DFT results

## VCo2Sn in Fm-3m, Bi substituting for Sn, 1 in 8
PBEsol results
substitution energy E$_{sub}$: 1.78 eV